Calculated properties

* baddeleyite-type hafnium dioxide, Y_Hf–Nb_Hf complex, charge -1, spin 1/2, about C1 symmetry, nucleus: O with 1 Hf at 2.01 Å, 1 Nb at 2.02 Å and 1 Y at 2.27 Å, 2.02 Å from the atom with the most spin: HSE06 principal component of A(¹⁷O) with the smallest absolute value -6.69 MHz, ¹⁷O HFC principal value A_ii (second largest in magnitude) 7.65 MHz, ¹⁷O HFC principal value A_ii (greatest in magnitude) 8.76 MHz, A_iso^core(¹⁷O) 2.11 MHz
* theta-aluminium oxide, Vac_O–Ga_Al complex, charge -1, spin 1/2, on the Al site with 4 O at a mean 1.77 Å and the O site with 3 Al at a mean 1.79 Å, about C1 symmetry, nucleus: O with 3 Al at 1.75 to 1.86 Å, 3.37 Å from the atom with the most spin: HSE06 principal component of A(¹⁷O) with the smallest absolute value -32.3 MHz, ¹⁷O HFC principal value A_ii (second largest in magnitude) -32.8 MHz, ¹⁷O HFC principal value A_ii (greatest in magnitude) -39.6 MHz, A_iso^core(¹⁷O) 0.99 MHz